First-principles data

TaW6Mo (R-3m), +2.25% shear strain between [0001] and [1-100] / r2SCAN meta-GGA / density of states within about 0.2 eV of the Fermi level: 0.350 states/eV per atom / energy relative to the unstrained cell: 4.115 meV/atom / shear stress: 3.599 GPa